Co3 In2 O8 (C2/m) by r2SCAN+U → Pugh ratio (K/G) 2.63, P-wave velocity V$_{P}$ 6.78 km/s, transverse wave speed c$_{T}$ 3.41 km/s, mean sound velocity v$_{m}$ 3.82 km/s, Θ$_{D}$ 521 K, minimum phonon thermal conductivity 1.6 W/mK
C2 Cl2 O2 (Pbca) by r2SCAN+rVV10 → average C Bader charge 1.28 e, average O Bader charge -1.14 e, average Cl Bader charge -0.14 e
Ba1 Ga8 Pd4 (I4/mmm) by DFT-r2SCAN → abs. cross section per particle volume (small sphere in water, 400–700 nm) 16 μm²/μm³, abs. cross section per particle volume (small sphere in water, 700–1350 nm) 4.2 μm²/μm³
Ag1 La1 Sr1 Te3 (Cmcm) by r2SCAN+rVV10 → V$_{zz}$(La) 2.03 ×10²¹ V/m², electric field gradient asymmetry η at the lanthanum nucleus 0.26, absolute value of the nuclear quadrupole coupling constant of lanthanum 10.1 MHz, La NQR frequency ν$_{NQR}$ (highest line) 2.16 MHz
HfTi6In (Amm2) by DFT-r2SCAN → V$_{zz}$(Hf) -17.3 ×10²¹ V/m², electric field gradient asymmetry η at the hafnium nucleus 0.45, absolute value of the nuclear quadrupole coupling constant of hafnium 1408 MHz, Hf NQR frequency ν$_{NQR}$ (highest line) 295 MHz, V$_{zz}$(In) 0.71 ×10²¹ V/m², electric field gradient asymmetry η at the indium nucleus 0.26
Cr1 Pd12 V3 (P4/mmm) by DFT-r2SCAN → shortest V–Pd distance 2.70 Å, nearest-neighbour Pd–Pd distance 2.73 Å, shortest Cr–Pd distance 2.74 Å
Sc5PtAg4 (P4/mmm) by DFT-r2SCAN → (ρλ)_max (worst transport axis) 14.9 ×10⁻¹⁶ Ω m²
Fe2 Mg1 Y2 (P4/mbm) by DFT-r2SCAN → unscreened Drude plasma energy 2.94 eV, energy of the lowest plasmon mode 12.90 eV, Q$_{LSP}$ (−ε′/ε″) at 633 nm 0.26, solar absorptivity of the opaque material 42 %, luminous transmittance of a 10 nm thick film 27 %, width of the hyperbolic region 0.00 eV